Simulation summary

RPBE ΔSCF on r2SCAN+rVV10 geometries run on bare (110)-oriented molybdenum surface, C atom (in C11H13Hf; bonded to 3 H and Hf, and to Mo of the surface) of reacted HfCp2Me2 (split into C11H13Hf (on Mo) and CH3 (on Mo)), coverage 0.89 per nm² (remark: its lab check passed, but had no case like this; other products may be lower) finished: C 1s BE (vs. E_F, one-point calibration to experiment) = 283.48 eV
HSE06 ΔSCF on r2SCAN+rVV10 geometries run on α-cristobalite SiO2(101) with 2.4 OSiMe3 and 2.4 OH per nm², C atom (in C3H6O2; bonded to 3 H and C) of reacted EtCOOH (turned into C4H9O2 (with CH3 from the slab, on Si)), coverage 0.61 per nm² (remark: its lab check passed, but had no case like this; one of several forms of this termination; other products may be lower) finished: C 1s BE (vs. E_vac of the adsorbate-free surface, one-point calibration to experiment) = 289.15 eV
RPBE ΔSCF on r2SCAN+rVV10 geometries run on bare (0001)-oriented ruthenium surface, C atom (in CH2O; bonded to 2 H and O, and to Ru of the surface) of the adsorbed product of the step OMe* → H2C=O* + H* (earlier: OMe is adsorbed alone), coverage 0.99 per nm² (remark: the product may have lower forms) finished: C 1s BE (vs. E_F, one-point calibration to experiment) = 284.33 eV
r2SCAN ΔSCF on r2SCAN+rVV10 geometries run on bare (-111) surface of monoclinic HfO₂, C atom (bonded to 3 H and N; one of 4 alike) of intact adsorbed Hf(NEtMe)4, coverage 0.76 per nm² (remark: its lab check passed, but had no case like this) finished: C 1s BE (vs. E_vac of the adsorbate-free surface, one-point calibration to experiment) = 290.09 eV